DFT results

Compound; Symmetry; System; Method; Remark; Result; measured
BaZn2Sb2(11-20) slab; P-3m1; 6.8 Å film; HSE; -; calculated band gap 1.02 eV; -
MoPt2Si3; Pmc2_1; Mn_{Pt} (5-fold site), 12.5% Mn; PBEsol+DMFT; -; "largest lasting magnetic moment of any d shell in the paramagnetic regime 2.626 μB; max. instantaneous d moment 2.946 μB"; -
In7N6As; P1; neutral In vacancy (site 1 of 7), 28-atom cell; HSE; -; N(E) within ~0.4 eV of E_F 0.085 states/eV per atom; -
AgMnInTe3; P1; Se substituting for Te (next to 1 Ag, 1 In and 2 Mn), 1 in 18; HSE; -; "calculated widest gap in the density of states around E_F 1.246 eV; calculated energy separation between the highest filled and lowest empty states 1.246 eV; net μ_spin per cell 0.000 μB; largest atomic spin magnetic moment 4.578 μB"; -
Sc2Zr2BiAs; I4mm; -; r²SCAN+SOC; -; N(E) within ~0.4 eV of E_F 0.834 states/eV per atom; -
Ba2Au3Zn4Ge; P-4m2; neutral Au_{Zn} (site 1 of 3), 30-atom cell, from the pure elements; rev-vdW-DF2; doubtful: it includes the strain energy of another functional's geometry; formation energy 0.00 eV; -
Ge; P4_32_12; Te_{Ge} (site 2 of 2), 8.33% Te; GFN1-xTB (tight binding); -; calculated energy separation between the highest filled and lowest empty states 0.000 eV; -
TiTa2Ru6Al3; P-3m1; W_{Ta}, 25% W; GGA-PBEsol; -; N(E) within ~0.4 eV of E_F 0.358 states/eV per atom; -
rhombohedral GeTe; -; Ag_{Ge}, 1 in 16; HSE; -; "calculated widest gap in the density of states around E_F 0.759 eV; calculated energy separation between the highest filled and lowest empty states 0.000 eV"; undoped GeTe (R3m): optical gap = 0.8 eV (crystalline, approximate absorption edge, probably Burstein-shifted above the true gap)
KRb5Au2Br4; C2/m; -; HSE; -; "density 3.839 g/cm³; average nearest-neighbor distance 3.445 Å; a 8.547 Å; cell parameter along the b axis 14.84 Å; cell length c 8.546 Å; ∠(a, c) of the conventional cell 109.7 deg"; -
Pd2Te3; R-3c; (10-11) surface, 11.5 Å film; HISS; -; electron work function 5.28 eV; -
Sc9ZrAl2; P4/mmm; Ga_{Al}, 1 in 4; LDA; doubtful: it includes the strain energy of another functional's geometry; substitution energy E_sub -0.30 eV; -
CaTi2O4-type MgAl2O4; -; Sb_{Mg}, 1 in 10; LDA; -; "net μ_spin per cell 1 μB; largest atomic spin magnetic moment 0.343 μB"; -
SrAgO2; P4/mmm; -; HSEsol; -; N(E) within ~0.4 eV of E_F 0.125 states/eV per atom; -
ZnAl3(110) slab; P4/mmm; 6.0 Å film; rMS-RPBEl; -; electron work function 4.42 eV; -
BaPtZn3; I4mm; neutral Vac_{Pt}, 25-atom cell; GGA-PBEsol; -; N(E) within ~0.4 eV of E_F 0.508 states/eV per atom; -